DFT results

a shorted capacitor of polar (Pca21) Hf0.5Zr0.5O2 (001) between W(110) electrodes, 10 cation planes thick, ordered alloy, bcc W strained to fit the film, abrupt single-domain model, polarization counted from cubic fluorite / r²SCAN+rVV10 (remark: this method missed its lab check; includes any change in the interface's bonding) / change in electron Schottky barrier height on polarization reversal (P away from minus toward the electrode) -0.49 eV / λ_eff of the electrode/film interface -0.037 Å
shorted ferroelectric capacitor of (001)-oriented Hf₀.₅Zr₀.₅O₂ (space group Pca2_1) with SrO-terminated SrVO₃(001) electrodes, 8 cation planes thick, ordered alloy, cubic perovskite SrVO3 strained to fit the film, abrupt single-domain model, polarization counted from cubic fluorite / spin-polarized r²SCAN+rVV10 on geometries relaxed without spin (remark: the same calculation in r2SCAN+rVV10 missed its lab check; the electrode is strained by up to 6.8%; sensitive to spin; includes any change in the interface's bonding) / change in electron Schottky barrier height on polarization reversal (P away from minus toward the electrode) -0.76 eV